Computed values

When BHF2* dissociation to BHF* + F* at the (110) surface of molybdenum is calculated with rev-vdW-DF2, the transition-state B–F bond length for the bond being broken is 1.87 Å, the imaginary frequency of the transition state (magnitude, rigid slab) is 279 cm^-1, the Bader charge on the adsorbate in the transition state (net) is -0.97 e and the ZPE difference between transition state and initial state is -0.04 eV.